Formula, Case, Method, Remark, "dTS(Hf–O), reacting atoms [angstrom]", "dTS(O–W), reacting atoms [angstrom]"
bare tungsten(110), "reaction Hf(OiPr)4 → Hf(OiPr)3* + OiPr* (Hf(OiPr)4 = tetraisopropoxohafnium) at a full inhibitor layer of (dimethylamino)trimethylsilane (bound by SiMe3(NMe2) → SiC5H14N* + ½ H2; 2.0 per nm²), 1.48 nm² supercell", r2SCAN+rVV10, "the inhibitors move aside, over an unknown barrier", 3.07, 2.17